First-principles data

TPSS run on Ti2NbIr9 in P-3m1 (remark: doubtful: it includes the strain energy of another functional's geometry) finished: mixing enthalpy with respect to Pm-3m TiIr3 and Pm-3m NbIr3 = -8.191 meV/atom
r2SCAN run on Al2Se4Sr in I422, #97, in the CaAl2Se4 lattice finished: average nearest-neighbor distance ⟨dNN⟩ = 2.504 Å, average distance from the Sr site to its 8 nearest neighbors = 3.214 Å
AM05 run on InLuOSe2 in P4/nmm, #129 finished: theoretical band gap = 0.52 eV
DD-RSH-CAM run on AsIr4Sb3Se4 in R3, #146 finished: theoretical band gap = 1.53 eV
PBEsol run on C2Lu4SbSn in P-6m2, #187, in the Sc4SnC2Sb lattice finished: near-Fermi-level density of states (DOS, window half-width ≈ 0.2 eV) = 0.319 states/eV per atom
LAK run on La6OSSc2 in Fm-3m, #225 finished: near-Fermi-level density of states (DOS, window half-width ≈ 0.4 eV) = 1.136 states/eV per atom
r2SCAN run on Ag2Al2Sr in I4/mmm, #139 finished: out-of-plane (c-axis) ρλ product = 12.06 10⁻¹⁶ Ω m²
HSE03 run on CdPRb in P-6m2, #187, in the CsCdP lattice finished: theoretical band gap = 0.45 eV
DSH run on AsGa4In3P6 in R3m, #160, +1.5% (0001) biaxial strain finished: theoretical band gap = 1.50 eV
LDA run on AuInTe4 in C2/m, #12, -3% (001) biaxial strain finished: near-Fermi-level density of states (DOS, window half-width ≈ 0.2 eV) = 0.452 states/eV per atom
HSE06+D3(BJ) run on ordered Ta0.25Nb0.75Se2 in R3m, #160 finished: atomic volume = 20.4 Å³/atom
vdW-DF run on LiAlO2 (lithium aluminium oxide) in I-42d, #122 finished: theoretical band gap = 5.03 eV
vdW-DF run on La3Y3Zn3AlTl2 in Imm2 finished: near-Fermi-level density of states (DOS, window half-width ≈ 0.4 eV) = 0.831 states/eV per atom
r2SCAN run on MgRhRuZr in F-43m, #216 finished: cell length a = 6.356 Å, density = 8.264 g cm⁻³, average nearest-neighbor distance ⟨dNN⟩ = 2.752 Å
r2SCAN run on Be2Cd3Te5 in I-4m2, #119 (remark: without LO-TO splitting) finished: highest optical phonon frequency at Γ = 441 cm-1
r²SCAN+rVV10 run on HgGeS in P3m1 finished: theoretical band gap = 0.79 eV